First-principles data

HSE predicts that ordered Sn₀.₂₅Si₀.₂₅Ge₀.₅(10-10) surface (P-3m1) (slab thickness 10.7 Å, H-passivated) has an IP of 4.65 eV.